Computed values

## gas-phase dissociation Cu(OMe)2⁻ → Cu(OMe) + OCH3⁻
ωB97M-V//ωB97X-D3(BJ) results
remark: not checked against measurements; the double hybrid and the other functionals disagree
dissociation energy (T = 0 K): 3.55 eV

## gaseous Cu(CO)3, name: tricarbonylcopper
r2SCAN-D4//ωB97X-D3(BJ) results
remark: not checked against measurements
IE_v: 6.68 eV
AIE: 6.74 eV
EA_vert: 1.01 eV
adiabatic electron affinity Eea: 1.23 eV
vertical photodetachment energy of the anion: 1.21 eV

## a-In–Ga–Zn–O with cation ratio In:Ga:Zn = 1:3:2, O atom (neighbours Ga at 1.86 Å (which has 3 O), Ga at 1.88 Å (4 O), In at 2.23 Å (5 O); 3.09 Å from the defect) at an O vacancy (charge +1; the missing O was bonded to 1 In, 1 Ga and 1 Zn; nearest metals Ga at 1.7 Å, Zn at 2.0 Å, In at 2.5 Å, Ga at 3.1 Å and In at 3.4 Å)
r²SCAN results
remark: a learned potential made the glass; this form is never the stable one in HSE06
l = 0 component of the spin population in the atom's PAW augmentation sphere: 0.006 electrons
p-projected spin density integrated over the atomic PAW sphere: 0.073 electrons

## amorphous InGaZnO₄ with a low mass density of 4.75 g cm⁻³, O atom (of a hydroxyl; neighbours Ga at 2.04 Å (which has 5 O), In at 2.26 Å (5 O), In at 2.42 Å (6 O); H at 0.976 Å; 0.98 Å from the defect) at interstitial H (charge +1; as a hydroxyl; nearest metals Ga at 2.5 Å, In at 2.8 Å, In at 2.9 Å, In at 3.0 Å and In at 3.0 Å)
LAK ΔSCF on r2SCAN geometries results
remark: a learned potential made the glass; includes a lasting rearrangement of the glass; without the cell's charged background, about 0.2 eV higher per unit of positive charge
O 1s binding energy relative to the average for oxygen in the defect-free film: 1.41 eV

## Pca2_1 HfO₂ (001) slab in vacuum (6 cation layers), spontaneous polarization along c, positive termination gains 1 Cl⁻ and negative termination gains 1 H⁺, both per 26 Å²
PBEsol on r2SCAN+rVV10 geometries results
remark: not checked against measurements; rough, as the bare film leaves this phase
HCl uptake energy of the bare film, normalised to the number of charge pairs placed on its faces (negative if favourable): -1.022 eV

## (0001) surface of β-Si₃N₄ bearing 6.0 NH₂ and 6.0 NH per square nanometer, band of the antisymmetric N-H stretch of NH2 bonded to Si (2 modes per cell) at the reacting site after the step N-H* + Hf(NEtMe)4 → N-Hf(NEtMe)3* + HNEtMe, in-plane cell area of 1.5 nm²
GGA-PBEsol results
remark: not checked against measurements; the product may have lower forms
infrared intensity per cell for polarization perpendicular to the surface: 1.1 km/mol

## *CH₃OH → *CH₂OH + *H on the Co/Si-terminated CoSi(100) facet
harmonic transition-state theory on optB88-vdW//rev-vdW-DF2 results
remark: the same calculation in rev-vdW-DF2 missed its lab check on barriers
log10 k_fwd (s⁻¹) at 200 °C: 3.2
log10 k_fwd (s⁻¹) at 300 °C: 4.9
log10 k_fwd (s⁻¹) at 400 °C: 6.1
log10 kb (s⁻¹ per site, unit coverages) at 300 °C: 8.7
log10 of the reactive sticking coefficient at 300 °C: -4.4

## layered hexagonal (held flat) Al0.75Sc0.25N with B on 8.33% of the cation sites, clamped to the wurtzite phase's (0001) plane at +3% biaxial strain, one quasi-random Al32Sc12B4N48 cell
r2SCAN+rVV10 results
V/N_cation: 20.79 Å3
ratio of lattice constants c/a: 1.334
mean in-plane stress (tensile positive): -0.3 GPa

## gaseous IrOBr4, name: tetrabromooxoiridium
binary-encounter-Bethe (BEB) theory on Hartree-Fock orbitals with an ωB97M-V threshold results
remark: not checked against measurements; its ionization threshold is unsure; Hartree-Fock's electronic state may differ from DFT's
peak electron-impact TICS: 20.4 Å²
electron energy E_max at peak ionization cross section: 68 eV

## silver [Fm3̄m], self-supporting film (orientation (111), thickness 0.95 nm), number of atomic layers N = 4
r²SCAN results
g(EF), electronic density of states per atom at the Fermi level: 0.279 states/(eV atom)

## a-Ga-Zn-O (cation ratio Ga:Zn = 1:2), O atom (bonded to 2 Ga and 2 Zn; 3.16 Å from the defect) at an O vacancy holding one H (charge +1; as H on metal; the missing O was bonded to 1 Ga and 3 Zn; nearest metals Ga at 1.8 Å, Zn at 1.9 Å, Zn at 2.4 Å, Zn at 3.0 Å and Zn at 3.2 Å)
r²SCAN results
remark: such values missed their lab check; a learned potential made the glass
C_Q (e²qQ/h) of ¹⁷O: -1.91 MHz
electric field gradient asymmetry parameter: 0.53

## gas-phase reaction SnH3(iPr) → SnH3 + iPr
a collision-limit estimate on r2SCAN-D4//PBE0-D3(BJ) results
remark: not checked against measurements
upper limit of log10 k∞ (k∞ in s⁻¹) at 200 °C: -5.8
upper limit of log10 k∞ (k∞ in s⁻¹) at 300 °C: -1.5
upper limit of log10 k∞ (k∞ in s⁻¹) at 400 °C: 1.4

## reaction Mo(PhEt)2(g) + 1/4 (CH3)3CNH2(g) → Mo(s) + 11/2 CH3CCH(g) + 1/4 CH3CN(g), PhEt: ethylbenzene
optB88-vdW//rev-vdW-DF2 results
remark: this method missed its lab check, putting depositions too far uphill
electronic reaction energy ΔEr: 10.14 eV
Gibbs reaction energy at 200 °C, all gases at 1 bar each: 5.41 eV
Gibbs reaction energy at 300 °C, all gases at 1 bar each: 4.53 eV
Gibbs reaction energy at 400 °C, all gases at 1 bar each: 3.66 eV

## the gas-phase dissociative ionization e⁻ + MoO2F → MoOF⁺ + O + 2 e⁻
PBE0-D3(BJ)//ωB97X-D3(BJ) results
remark: not checked against measurements
thermodynamic threshold (T = 0 K): 14.58 eV

## aqueous oxidation of the Si-Si bond of Si(OH)-Si at a corner of a ten-atom cage cut from silicon and capped with H, as on a (111) face (a cluster model of silicon) by HO2⁻, 1 M etchant, +3 explicit H2O, multi-step oxidation
ωB97M-V/C-PCM//B3LYP-D4 results
remark: this method missed its lab check
Gibbs free energy barrier at 25 °C (largest rise from the reactants or any preceding minimum): 40.1 kJ mol⁻¹
per-bond log10 TST rate (rate in s⁻¹) for 1 M etchant at T = 25 °C: 5.8

## a-In–Ga–Zn–O with cation ratio In:Ga:Zn = 5:1:6, In atom (neighbours O at 2.01, 2.06, 2.19, 2.20 and 2.40 Å; nearest metal In at 3.17 Å; 3.94 Å from the defect) at an O vacancy holding two H (charge +1; as one H on metal and a hydroxyl; the missing O was bonded to 2 In and 1 Ga; nearest metals Ga at 1.9 Å, In at 2.4 Å, In at 2.5 Å, Zn at 3.2 Å and Zn at 3.7 Å)
LAK on r2SCAN geometries results
remark: a learned potential made the glass; this form is never the stable one in HSE06
l = 0 component of the spin population in the atom's PAW augmentation sphere: 0.002 electrons
p-projected spin density integrated over the atomic PAW sphere: 0.001 electrons
d-projected spin population within the atomic PAW sphere: 0.000 electrons

## TiN(111) with a complete NH monolayer at the would-be N positions, Si atom (in C3H9Si; bonded to 3 C, and to N of the surface) of the adsorbed product of the step N-H* + SiMe3(NMe2) → N-SiMe3* + HNMe2, adsorbed at a surface density of 1.08 × 10¹⁴ per cm²
RPBE ΔSCF on r2SCAN+rVV10 geometries results
remark: its lab check passed, but had no case like this; an idealized termination; the product may have lower forms; the hole is probably overscreened in this small cell
EB(Si 2p3/2) (EF = 0, calibrated to one experimental line): 100.88 eV

## borosilicate glass Si-O scission by HF (aqueous, cluster model SiF₃-OB(OH)₂), 3 extra explicit H2O, [etchant] = 1 M, associative pathway
ωB97M-V/SMD//B3LYP-D4 results
remark: this method missed its lab check
ΔG‡ component at 25 °C from the electronic energy in vacuum: 7.9 kJ mol⁻¹
implicit solvation contribution to the free energy barrier at 25 °C: -33.8 kJ mol⁻¹
zero-point component ΔE_ZPE of the Gibbs activation energy at 25 °C: 3.8 kJ mol⁻¹
ΔH_therm contribution to ΔG‡(25 °C): -0.1 kJ mol⁻¹
-TΔS term in the Gibbs free energy barrier at 25 °C: 51.9 kJ mol⁻¹

## a free-standing (101) film of 4 cation layers cut from polar orthorhombic (Pca21) ZrO2, polar axis c, with 3 H2O taken up on each face and 1 × (H⁺ taken off on the positive face and H⁺ added on the negative face) per 37 Å² cell
r2SCAN+rVV10 results
remark: not checked against measurements
ECoN in cation layer 1 (numbered from the positive face of the polarization): 6.0
ECoN in cation layer 2 (numbered from the positive face of the polarization): 7.0
ECoN in cation layer 3 (numbered from the positive face of the polarization): 6.9
ECoN in cation layer 4 (numbered from the positive face of the polarization): 6.5

## gas-phase dissociation VMe2 → VMe + CH3
r2SCAN-D4//ωB97X-D3(BJ) results
remark: not checked against measurements
bond dissociation energy D_0: 2.28 eV

## elementary step N(CH₃)₂* + * → CH₃NCH₂* + H* on TaSi₂(101̄2) with Si termination
RPBE//rev-vdW-DF2 results
ETS − EIS, with the adsorbed reactant as initial state: 1.57 eV

## clean AlN(101̄0) slab, surface N atom (bonded to 3 Al, and to Si of the adsorbate; 0.2 Å above the adsorbate-free surface's top heavy atom) beside reacted SiCl4 (split into Cl3Si (on Al and N) and Cl (on Al)), adsorbed at a surface density of 1.08 × 10¹⁴ per cm²
PBEsol ΔSCF on r2SCAN+rVV10 geometries results
remark: its lab check passed, but had no case like this; other products may be lower
N 1s core-electron binding energy (CEBE) from the adsorbate-free substrate's vacuum level on a scale anchored to one measured line: 402.77 eV
N 1s binding energy shift relative to the substrate peak: 1.41 eV

## Cu3Al [Pmmn], stoichiometric crystal, with the a axis shorter than b
r2SCAN + transition-state theory with r2SCAN vibrations results
remark: this method missed its lab check on diffusion in compounds; leaves out a mechanism that could be faster; a lower path may exist
diffusion activation energy Q in the a direction at 300 °C for net transport of entire formula units (not tracer diffusion): 2.21 eV
log10 of the mass-transport (not tracer) diffusion coefficient of whole formula units in cm²/s at 100 °C along the a axis: -30.8
log10 of the mass-transport (not tracer) diffusion coefficient of whole formula units in cm²/s at 300 °C along the a axis: -20.4
log10 of the mass-transport (not tracer) diffusion coefficient of whole formula units in cm²/s at 400 °C along the a axis: -17.5
pre-exponential D0 of the net-transport diffusivity of entire formula units in the a direction (not a tracer diffusivity): 0.1 cm²/s
Va of Df.u. parallel to the a-axis (net-transport diffusivity of whole formula units, not tracer): 0.89 atomic volumes

## an isolated pair of neutral B and Rb atoms, lowest electronic state found
scalar-relativistic r2SCAN results
highest occupied molecular orbital (HOMO) energy at r = 0.125 Å: -3.72 eV
highest occupied molecular orbital (HOMO) energy at r = 0.15 Å: -3.70 eV
highest occupied molecular orbital (HOMO) energy at r = 0.2 Å: -3.75 eV
highest occupied molecular orbital (HOMO) energy at r = 0.25 Å: -3.79 eV
highest occupied molecular orbital (HOMO) energy at r = 0.3 Å: -3.43 eV
highest occupied molecular orbital (HOMO) energy at r = 0.35 Å: -3.04 eV